When a 6-layer stack of BN in Ab Bc Ca Bc Ca Bc stacking (sites lettered from the bottom, anions in capitals) is calculated with DFT (LDA) (remark: not checked against measurements), the separation of the closest atomic planes of layers 1 and 2 (numbered bottom to top) is 3.228 Å, the separation of the closest atomic planes of layers 2 and 3 (numbered bottom to top) is 3.232 Å, the separation of the closest atomic planes of layers 3 and 4 (numbered bottom to top) is 3.228 Å, the separation of the closest atomic planes of layers 4 and 5 (numbered bottom to top) is 3.228 Å and the separation of the closest atomic planes of layers 5 and 6 (numbered bottom to top) is 3.227 Å.